Within transition-state theory on HSE06-D3(BJ)//r2SCAN+rVV10, the reaction benzotriazole → C6H4N3* + H* (by N-H scission, opening one of the surface's Si-O bonds) on SiOCH, modeled as methylated amorphous SiO2 with 2.8 Si-CH3 and 1.4 OH per nm² (1.45 nm² cell, gas at 10 Pa) (remark: r2SCAN+rVV10 missed its lab check on sticking probabilities; one patch of a glass that a learned potential made; the product can fall back, so it assumes a further step that takes 1 s; the slab may have a lower form; with estimated vibrations) is found to have a log10 of the net rate per site in s⁻¹ at 150 °C, for this reaction in the absence of competing ones of -24.1, a log10 of the net rate per site in s⁻¹ at 250 °C, for this reaction in the absence of competing ones of -22.4, a log10 of the net rate per site in s⁻¹ at 350 °C, for this reaction in the absence of competing ones of -21.2 and a log10 of the net rate per site in s⁻¹ at 450 °C, for this reaction in the absence of competing ones of -20.4.
Within ωB97M-V/SMD//B3LYP-D4 with 12 explicit outer waters, C3H5NO3²⁻(aq) (singlet; ligand, in any protonation state: L-serinate) is found to have an average combined charge of the outer solvating waters in the intrinsic atomic orbital scheme of -0.81 e.
Within r2SCAN-D4//ωB97X-D3(BJ), the silyl-transfer reaction Ga(CH3)3 + SiH4 → Ga(SiH3)(CH3)2 + CH4 in the gas phase (remark: not checked against measurements) is found to have a ΔH_r(T = 298 K) of -29.8 kJ/mol.
Within harmonic transition-state theory on optB88-vdW//rev-vdW-DF2, Si2H6* → 2 SiH3* on the Si-terminated TiSi(210) surface (b < c < a) (remark: the same calculation in rev-vdW-DF2 missed its lab check on barriers; an adsorbate has partly split) is found to have a lg(k_fwd/s⁻¹) at 200 °C of 7.8, a lg(k_fwd/s⁻¹) at 300 °C of 8.8 and a lg(k_fwd/s⁻¹) at 400 °C of 9.4.
the gas-phase dissociative ionization e⁻ + ZnEtCl → ZnCl + C2H5⁺ + 2 e⁻ was studied in r2SCAN-D4//ωB97X-D3(BJ) (remark: not checked against measurements), where its thermochemical threshold at 0 K equals 11.02 eV.
the aqueous equilibrium [MnF2(H2O)4] ⇌ [MnF2(OH)(H2O)]⁻ + 2 H2O + H⁺ was studied in LC-ωPBE-D3(BJ)/SMD//B3LYP-D4 with no outer waters and a literature proton hydration energy (remark: the same calculation in ωB97M-V/SMD missed its lab check; the method's mean absolute error on like measurements is 4.1 log units), where its pK_a at 25 °C equals 11.0.
ZnPt5P in P4/mmm (r2SCAN structure) was studied in r2SCAN + Boltzmann transport with a constant mean free path (remark: this method missed its lab check), where its ordinary R_H (B ∥ a, B → 0, 295 K) equals 5.34 ×10⁻¹⁰ m³/C, its ordinary Hall coefficient R_0 in the low-field limit (T = 295 K, H ∥ c, negative for electrons) equals 1.85 ×10⁻¹⁰ m³/C and its ordinary Hall coefficient R_0 in the weak-field limit at 295 K, averaged over directions (negative for electron-like carriers) equals 4.18 ×10⁻¹⁰ m³/C.
Within DFT (PBEsol), polar orthorhombic (Pca21) ZrO2 with Mg on 3.12% of the cation sites and compensating vacancies on 1.56% of the O sites ((001) film at +1% biaxial strain, one quasi-random Zr31MgO63 cell, single domain, axis 1 the long one and 3 along the polarization as counted from fluorite) (remark: not checked against measurements) is found to have a piezoelectric strain coefficient d33,f of a clamped thin film, normal to the film plane of -4.97 pm/V.
the nickel–indium neutral-atom pair in isolation (lowest electronic state found, positive if the In end is positive) was studied in scalar-relativistic r2SCAN, where its dipole moment with the atoms 0.7 Å apart equals 0.28 D, its dipole moment with the atoms 0.8 Å apart equals -0.47 D, its dipole moment with the atoms 0.9 Å apart equals -0.10 D, its dipole moment with the atoms 1 Å apart equals -0.45 D, its dipole moment with the atoms 1.1 Å apart equals -1.00 D and its dipole moment with the atoms 1.2 Å apart equals -1.00 D.
Within PW6B95-D3(BJ)//ωB97X-D3(BJ), the reactant complex of the gas-phase abstraction Pt(CH3)3Cp + OH → Pt(CH2)(CH3)2Cp + H2O (doublet) (remark: not checked against measurements) is found to have a H − H(separated reactants) at 298 K of -18.8 kJ/mol.
A C atom (in C8H10O2Ru; bonded to O and Ru, and to 2 W of the surface) of the adsorbed product of the step Ru(dmbd)(CO)3 → Ru(dmbd)(CO)2* + CO* (dmbd = 2,3-dimethylbutadiene) on clean (110) surface of tungsten (coverage 0.88 per nm²) was studied in r2SCAN ΔSCF on r2SCAN+rVV10 geometries (remark: not checked against measurements; the product may have lower forms), where its shift in carbon 1s binding energy, after adding the work function of the surface without adsorbates, from that of carbon bonded to oxygen and ruthenium in Ru(dmbd)(CO)3 vapor equals -3.11 eV, its initial-state part of the C 1s shift (relative to C bonded to O and Ru in gaseous Ru(dmbd)(CO)3, after adding the adsorbate-free surface's work function) equals 0.11 eV and its final-state (screening) part of the C 1s shift (relative to C bonded to O and Ru in gaseous Ru(dmbd)(CO)3, after adding the adsorbate-free surface's work function) equals -3.22 eV.
Within RPBE on r2SCAN geometries, a struck C lattice atom in silicon carbide in P6_3mc (4H polytype, on one of the polytype's inequivalent sites, bonded to 4 Si, 192-atom cell at 0 K, kicked about 3° off the line of one of its bonds, towards that neighbour, 3° from pointing at a bonded neighbour, 68° from the c axis, on a line that passes 0.1 Å from the Si atom 1.9 Å ahead, one trajectory after a recoil of 42.8 eV) (remark: not checked against measurements) is found to have a maximum potential energy along the trajectory relative to the perfect crystal of 32.81 eV.
the gas-phase dissociative ionization e⁻ + TiCp(OH)3 → TiCp(OH)2⁺ + OH + 2 e⁻ was studied in PBE0-D3(BJ)//ωB97X-D3(BJ) (remark: not checked against measurements), where its thermochemical threshold at 0 K equals 10.60 eV.
An In atom (bonded to 6 O; 2.75 Å from the defect) at interstitial H (charge -1; as a hydroxyl; nearest metals Zn at 2.4 Å, Zn at 2.5 Å, In at 2.7 Å, Zn at 2.8 Å and Zn at 3.3 Å) in amorphous indium gallium zinc oxide with an atomic ratio of In:Ga:Zn = 1:1:2 was studied in r2SCAN meta-GGA (remark: not checked against measurements; a learned potential made the glass; metals trap two of the electrons, and in HSE06 such forms are almost never as stable as charge +1; includes a lasting rearrangement of the glass; without the cell's charged background, about 0.2 eV higher per unit of positive charge; with the core hole its sign may differ), where its initial-state indium 1s core-electron binding energy minus its mean value in the film without defects equals 0.07 eV and its ΔE_B(In 1s, initial state) with respect to the same site in the defect-free cell equals 0.31 eV.
Within r2SCAN+rVV10//rev-vdW-DF2, the elementary step AlHCl2* + * → AlHCl* + Cl* on Ir(111) (remark: this method puts whole depositions too far uphill; a bond is so stretched that an adsorbate may be little more than its pieces) is found to have a ΔE_rxn (species adsorbed separately) of 0.01 eV.
Within B2GP-PLYP-D3(BJ)//ωB97X-D3(BJ), gaseous Hf(vinyl)(OMe)3 (name: trimethoxo(vinyl)hafnium) (remark: not checked against measurements; the ion is at best metastable) is found to have an adiabatic electron affinity (EA_a) of -0.60 eV and a VDE of the anion of 0.47 eV.
A Zn atom (bonded to 4 O; 2.43 Å from the defect) at interstitial H (charge +1; as a hydroxyl; nearest metals Zn at 2.4 Å, In at 2.6 Å, In at 2.9 Å, In at 3.1 Å and Ga at 3.2 Å) in amorphous InGaZnO4 of low density (5.24 g/cm³) was studied in r2SCAN meta-GGA (remark: such values missed their lab check; a learned potential made the glass), where its zinc-67 quadrupolar coupling C_Q equals -21.2 MHz and its EFG tensor asymmetry equals 0.40.
a substitutional nitrogen impurity (N_O) in amorphous In-Ga-Zn-O of composition In:Ga:Zn = 4:2:3 (at an O site originally bonded to Ga at 1.82 Å, Zn at 1.97 Å, Zn at 2.02 Å, In at 2.26 Å) was studied in HISS (remark: a learned potential made the glass; not checked against measurements, and a related check on crystals missed; a single hole may be bound too weakly; one site in one model), where its (1+/0) CTL below the CBM equals 1.25 eV, its (0/1-) CTL below the CBM equals 1.43 eV, its (1+/0) CTL above the VBM equals 1.80 eV and its (0/1-) CTL above the VBM equals 1.62 eV.
Within PBEsol ΔSCF on r2SCAN+rVV10 geometries, a surface Si atom (bonded to 4 Ni and Si, and to Cl of the adsorbate; 0.1 Å above the adsorbate-free surface's top heavy atom) beside reacted PCl3 (split into Cl2P (on Ni and Si) and Cl (on Si)) on bare, unpassivated NiSi(010) (space group No. 62, Pnma setting, b shortest) (coverage 0.89 per nm²) (remark: its lab check passed, but had no case like this; the thin slab distorts; the surface is metastable, as it has a lower form; other products may be lower) is found to have a Si 2p3/2 core-level binding energy (CLBE, Fermi-level reference, aligned to one measured peak) of 100.03 eV and a Si 2p3/2 BE shift from the substrate signal of 0.26 eV.
Within PBEsol ΔSCF on r2SCAN+rVV10 geometries, a W atom (bonded to 6 F, and to Ru of the surface) of intact adsorbed WF6 on bare, unpassivated (110) RuAl (coverage 1.00 per nm²) (remark: not checked against measurements; partly dissociated, with a bond stretched by over 18%; at best metastable, as a reacted form is lower; less sure for a transition metal in a compound) is found to have a W 4f7/2 binding energy shift relative to W bonded to 6 F in gas-phase WF6, with the work function of the adsorbate-free surface added of -6.53 eV.
gaseous RuO2H2⁻ (doublet, anion of: dihydridodioxoruthenium) was studied in ωB97X-D3(BJ), where its r(Ru-O) (center to ligand) equals 1.712 Å, its r(Ru-H) (center to ligand) equals 1.591 Å, its ∠H–Ru–H equals 87 degrees, its H–Ru–O valence angle equals 109 degrees and its ∠O–Ru–O equals 128 degrees.
Within ωB97M-V/C-PCM//B3LYP-D4, the aqueous-phase oxidation of Si(GeH3)F2-GeH3 (a cluster representing SiGe) at the Si-Ge bond by the HO2⁻ ion (3 further explicit waters, etchant at 1 mol/L, multistep oxidation) (remark: this method missed its lab check; no saddle was found, so a constrained structure stands in for it; in ωB97M-V/SMD it lies below a neighboring minimum, so is no barrier from that side) is found to have a G_rel of the 1st TS (forming Si–O bond, 25 °C, zero at separated reactants) of 27.4 kJ/mol.
The reaction SiH2Cl* → SiH* + HCl(g) (elimination from an adsorbed fragment; the group's Cl leaves with one of its own H atoms) at the two atoms of one dimer (Ge-SiH2Cl and Ge-H) on hydrogen-passivated (2×1) reconstruction of the germanium (001) surface, outside the reaction site (2.56 nm² cell) was studied in r2SCAN+rVV10, where its ΔE_ZPE for the forward barrier, measured from the beginning of the path equals -0.13 eV and its zero-point energy correction to the reaction energy to the separated products equals -0.10 eV.
the reaction SiH4* → SiH3* + H* on Mo(110) precovered with 10.7 O per nm² (1.12 nm² cell) was studied in RPBE//rev-vdW-DF2 (remark: the layer has a lower arrangement that the search missed; it binds differently on the clean surface; the clean surface's value is doubtful), where its ΔE_TS relative to the clean surface (gas-phase reference for both) equals 2.42 eV.
Within r2SCAN+rVV10//rev-vdW-DF2, the reaction HCOOH* → HCO* + OH* on Rh(111) precovered with 6.0 Cl per nm² (1.01 nm² cell) (remark: not checked against measurements; the slab's lower magnetic state isn't used) is found to have a ΔE_rxn (species adsorbed separately) of 0.52 eV.
Within HSE06 on r2SCAN geometries, an O atom (bonded to 1 In, 1 Ga and 2 Zn; 3.50 Å from the defect) at an O vacancy (charge +2; the missing O was bonded to 2 In, 1 Ga and 1 Zn; nearest metals In at 2.0 Å, Zn at 2.2 Å, Ga at 2.3 Å, In at 2.7 Å and Zn at 3.3 Å) in amorphous indium gallium zinc oxide with an atomic ratio of In:Ga:Zn = 1:3:6 (remark: such values missed their lab check; a learned potential made the glass; includes a lasting rearrangement of the glass) is found to have a ¹⁷O quadrupolar coupling constant C_Q of -3.07 MHz.
a free-standing (110) film of 8 cation layers cut from polar orthorhombic (Pca21) HfO2 (polar axis c, with 1 × (3 O replaced by 2 N) on each face per 36 Å² cell) was studied in r2SCAN+rVV10 (remark: not checked against measurements), where its specific surface energy (mean of both faces, relative to the crystal and free NH3 and H2O at 0 K) equals 4.1 J/m^2, its excess energy over the bulk monoclinic (P21/c) polymorph and free NH3 and H2O molecules at 0 K equals 1221.4 meV per cation, its total energy of the corresponding bulk phase relative to the bulk m-phase (P21/c) equals 44.8 meV per cation, its energy of the substituted film plus released H2O minus that of the bare film plus consumed NH3, per 3 O replaced by 2 N equals 4.691 eV, its magnitude of the vacuum-level offset between the two faces equals 0.01 eV and its ΔIP vs. bare film (bulk VBM reference, mean of both surfaces) equals -0.13 eV.
Within RPBE//r2SCAN+rVV10, the etch step Cl(g) → Cl (on its neighbour Si), with none of the surface's bonds parted (the first reaction of Cl• near the Si-Si back bond of (*Si)2SiCl2; once the site has reacted with 1 HCl) on Si(100)-(2×1), with one H on each dimer atom (1.18 nm² cell) (remark: r2SCAN+rVV10 missed its lab check on barriers; a barrierless path may exist; another bond may react more easily; its electronic state is in doubt; semilocal DFT tends to lower or remove radicals' barriers; the etchant has already bound at the start; the saddle may be that of another motion; without the halogen atom's spin-orbit coupling) is found to have an energy of the TS referenced to the separated reactants of -0.89 eV.
Within PBE0-D3(BJ)//ωB97X-D3(BJ), the gas-phase ion-pair formation e⁻ + CrO2H(OiPr) → CrO2H⁻ + OiPr⁺ (rearranged) + e⁻ (remark: not checked against measurements; the double hybrid and the other functionals disagree) is found to have a thermochemical threshold at 0 K of 6.06 eV.
Cu on Ga's site in wurtzite GaN in P63mc (net spin 2 μB at charge 0 and 1 μB at charge -1) was studied in r2SCAN meta-GGA (remark: such energies were too low in their lab check), where its vertical optical emission energy, conduction band to defect, charge 0 before capture equals 1.06 eV, its vertical photoionization energy for electron emission from charge state -1 equals 1.78 eV, its E_em^vert (h⁺ capture, initial q = -1) equals 0.59 eV and its vertical optical ionization energy, hole to the valence band, initial charge state 0 equals 1.31 eV.
Within PBEsol ΔSCF on r2SCAN+rVV10 geometries, a Nb atom (bonded to 5 O) of gaseous pentaethoxoniobium (Nb(OEt)5) (isolated molecule) (remark: its lab check passed, but lacked some of these elements; its calibration, in a metal, may not carry over; less sure for a transition metal in a compound) is found to have an E_B(Nb 3d5/2) (E_vac = 0, calibrated to one experimental line) of 211.58 eV.
Within HSE06 hybrid DFT, 1T-NiTe2 in P-3m1 (r2SCAN structure) (remark: without dispersion, so weakly bound layers or chains may lie too far apart) is found to have a Sharvin conductance per unit area through the (0001) plane of 0.471 ×10¹⁵ S/m², a Sharvin conductance per unit area through the (10-10) plane of 0.463 ×10¹⁵ S/m², a Sharvin conductance per unit area through the (11-20) plane of 0.475 ×10¹⁵ S/m² and a Sharvin conductance per unit area through the (10-11) plane of 0.458 ×10¹⁵ S/m².